Simulation summary

According to r2SCAN+rVV10, VCe2Rb2Se6 (C2/m, no. 12) has a magnetic polarization J of 0.10 T.
According to HSE06, C14H20CoSi2 (P21) has a computed VBM–CBM gap of 2.33 eV.
According to r²SCAN, Sc4Pt7Ga6 (Im-3m) has an occupation n_3d per Sc atom of 1.8, a band center ε_3d − E_F of occupied Sc states of -2.60 eV, an occupation n_5d per Pt atom of 8.9, a band center ε_5d − E_F of occupied Pt states of -3.82 eV, an occupation n_4s per Ga atom of 1.2 and a band center ε_4s − E_F of occupied Ga states of -7.06 eV.
At the r²SCAN level, ScHf2Rh3 (P4/mmm) shows a spectral reflectance R(λ) at 450 nm of 31 %, a spectral reflectance R(λ) at 550 nm of 36 %, a spectral reflectance R(λ) at 633 nm of 52 % and a spectral reflectance R(λ) at 650 nm of 54 %.